First-principles data

AlN (aluminium nitride), carbon dopant on an aluminum site, charge +2, spin 1/2, about Cs symmetry, nucleus: Al with 4 N at 1.86 to 1.88 Å, 1.88 Å from the atom with the most spin, mean of 2 alike; HSE06 hybrid DFT (remark: the isotropic part lacks core polarization); principal ²⁷Al hyperfine value (smallest in size) -26.4 MHz; principal ²⁷Al hyperfine value (middle in size) -29.8 MHz; principal ²⁷Al hyperfine value (largest in size) -30.5 MHz
α-cristobalite SiO2(101) with 4.9 single silanols per nm², band of the symmetric C-H stretch of CH3 bonded to C (6 modes per cell) at the reacting site after the step O-H* + Mo(NtBu)2(NMe2)2 → O-Mo(NtBu)2(NMe2)* + HNMe2, 1.6 nm² cell; r2SCAN+rVV10 (remark: the product may have lower forms); mean length of the stretching bonds 1.093 Å; Cartesian force constant between the bond's two atoms (along the bond) 29.8 eV/Å²
gas-phase dissociative electron attachment e⁻ + SnMe(OMe)3 → SnMe(OMe)2 + OCH3⁻; B2GP-PLYP-D3(BJ)//ωB97X-D3(BJ) (remark: not checked against measurements); thermochemical threshold energy at 0 K 1.80 eV
elementary step Al(CH3CH(CH2)CH3)2Cl* → Al(CH3CH(CH2)CH3)2* + Cl* over the Al-terminated (110) surface of γ-TiAl; rev-vdW-DF2 (remark: this method puts whole depositions too far uphill); reaction energy (each species adsorbed separately) 0.15 eV
MgO (magnesium monoxide), vacancy–nitrogen complex (V_{Mg}–N_{O}), charge -2, spin 1/2, about C4v symmetry, nucleus: Mg with 5 O at 2.07 to 2.11 Å and 1 N at 2.10 Å, 2.1 Å from the atom with the most spin; r2SCAN on HSE06 geometries (remark: the isotropic part lacks core polarization); isotropic ²⁵Mg hyperfine coupling a -15.7 MHz; axial ²⁵Mg hyperfine coupling b (A∥ = a + 2b) -2.86 MHz
am-Ga2O3, Ga atom (neighbours O at 1.86, 1.88, 2.05 and 2.15 Å; H at 1.64 Å; nearest metal Ga at 3.07 Å; 1.64 Å from the defect) at an O vacancy holding one H (charge +1; as H on metal; the missing O was bonded to 3 Ga; nearest metals Ga at 1.8 Å, Ga at 1.8 Å, Ga at 2.6 Å, Ga at 3.1 Å and Ga at 3.4 Å); LAK ΔSCF on r2SCAN geometries (remark: not checked against measurements; a learned potential made the glass; without the cell's charged background, about 0.2 eV higher per unit of positive charge); core-level Ga 2p binding-energy shift (relative to its element's mean in the defect-free film) 0.66 eV
W (wolfram) [Im-3m], Nb solute substituting for W at the screw dislocation with Burgers vector 1/2⟨111⟩, b = 1/2⟨111⟩, line direction ⟨111⟩, defect spacing of 8.2 Å along the line; RPBE on PBEsol geometries (remark: the same calculation in r2SCAN missed its lab check; only the best place tried, as it's hardly bound or is repelled); binding energy to the dislocation (positive if they attract) 0.02 eV
CH3Br(ads) on Al3Ti(110) with Al termination; detailed balance with unit sticking on rev-vdW-DF2 (remark: this method missed its lab check on binding energies); log10 of the desorption rate constant in s⁻¹ (200 °C) 11.3; log10 of the desorption rate constant in s⁻¹ (300 °C) 11.7; log10 of the desorption rate constant in s⁻¹ (400 °C) 12.1
*CH3CH2CH2 → *CH3CHCH2 + *H on TaSi2(10-12) (Si-terminated); RPBE//rev-vdW-DF2; activation barrier from the adsorbed reactant 1.19 eV
the reaction MoI4(g) + 2 CH3OH(g) → Mo(s) + 2 HCHO(g) + 4 HI(g); ωB97M-V with measured sublimation enthalpies (remark: this method missed its lab check); reaction enthalpy at 298 K 1.64 eV
short-circuited capacitor of tetragonal P4mm KNbO3(001) with Co-terminated CoAl(001) electrodes, monodomain ferroelectric of 17 cation planes with NbO2 terminations, CsCl-type CoAl epitaxially strained to it, atomically sharp interfaces; r2SCAN+rVV10 (remark: not checked against measurements); out-of-plane strain in the film's middle (relative to the bulk at the same in-plane lattice) -1.1 %; mean out-of-plane polar cation-anion offset in the bulk 0.14 Å
vacancy-compensated Ba-doped Pca2₁ ZrO2, Ba on 3.12% of cation sites and vacancies on 1.56% of O sites, (001) film, +3% biaxial strain, one Zr31BaO63 SQS; DFT-LDA (remark: not checked against measurements); calculated band gap (counting any defect levels) 3.42 eV